Task: estimate the r2SCAN on HSE06 geometries result for a vacancy–Nb defect pair (VO–NbZr) in monoclinic O2Zr in P21/c, no. 14 (charge +2, spin 1/2, on the O site with 3 Zr at a mean 2.09 Å, about C1 symmetry, nucleus: O with 2 Zr at 2.04 to 2.15 Å and 1 Nb at 2.10 Å, 2.1 Å from the atom with the most spin).
Answer: ¹⁷O quadrupole coupling constant 2.02 MHz and ∫(ρ↑ − ρ↓) dV over the atom's Voronoi cell 0.043 electrons